First-principles data

glassy Co₀.₅Nb₀.₂Ni₀.₁₅Si₀.₁₅ was studied in r2SCAN (remark: a learned potential made the glass; some cells are partly ordered), where its density equals 8.28 g/cm³.
Si-B-H glass (35 at.% B and 28 at.% H, balance Si, 2.081 g/cm3) was studied in r2SCAN with HSE06's shift (remark: a learned potential made the glass; this method failed a lab check: refractive index), where its refractive index at 633 nm equals 3.432.
glassy Co₀.₇₉Zr₀.₁₃Si₀.₀₈ was studied in r2SCAN (remark: a learned potential made the glass), where its density equals 8.145 g/cm³, its mean coordination equals 12.41, its mean bond length equals 2.600 Å and its formation energy equals -0.077 eV/atom.
amorphous In73Al13Sn8Ga6 oxide was studied in r2SCAN+rVV10 (remark: a learned potential made the glass; this method failed its lab check; its conductivities tend to be low), where its Allen-Feldman thermal conductivity (600 K) equals 0.874 W/(m K).
Within r2SCAN+rVV10, Sn₀.₄₂In₀.₃₁Ga₀.₂₇O₁.₇₁ glass (remark: a learned potential made the glass; this method failed its lab check; its conductivities tend to be low) is found to have a Allen-Feldman thermal conductivity (100 K) of 0.443 W/(m K), a Allen-Feldman thermal conductivity (150 K) of 0.591 W/(m K), a Allen-Feldman thermal conductivity (200 K) of 0.693 W/(m K), a Allen-Feldman thermal conductivity (250 K) of 0.764 W/(m K), a Allen-Feldman thermal conductivity (400 K) of 0.876 W/(m K) and a Allen-Feldman thermal conductivity (500 K) of 0.910 W/(m K).
Within r2SCAN+rVV10, B₀.₄₄C₀.₅₆ glass (2.977 g/cm3) (remark: a learned potential made the glass; the glass is under strong stress) is found to have a pressure of 21.7 GPa.
Within r2SCAN+rVV10, amorphous Sb58Te42 (remark: a learned potential made the glass; this method failed its lab check; its conductivities tend to be low) is found to have a Allen-Feldman thermal conductivity (600 K) of 0.169 W/(m K).
Ge₀.₀₅As₀.₁₁Se₀.₈₄ glass was studied in r2SCAN+rVV10 (remark: a learned potential made the glass), where its density equals 4.28 g/cm³.
Within r2SCAN+rVV10, amorphous Ga76Zn24 oxide (remark: a learned potential made the glass) is found to have a density of 5.20 g/cm³.
Within r2SCAN+rVV10, Si₀.₉Li₀.₁O₁.₈₅ glass (remark: a learned potential made the glass; this method failed its lab check; its conductivities tend to be low) is found to have a Allen-Feldman thermal conductivity at 300 K of 0.997 W/(m K) and a thermal diffusivity at 300 K of 0.571 mm²/s.
Within HSE06, a chlorine-for-oxygen substitution (ClO) in Hf–Si–O glass (16.7 at.% Hf, 16.7 at.% Si and 66.7 at.% O) (mean value for the sites sampled) (remark: this method missed its lab check; a learned potential made the glass; only 2 of 6 sites gave a value) is found to have a vertical level above valence band (charge 0 to -1) of 5.88 eV and a vertical level below conduction band (charge 0 to -1) of 0.03 eV.
Within r2SCAN+rVV10, glassy Zr17Ti13Hf3.3O66.7 (remark: a learned potential made the glass; this method failed its lab check; its conductivities tend to be low) is found to have a Allen-Feldman thermal conductivity (600 K) of 1.22 W/(m K).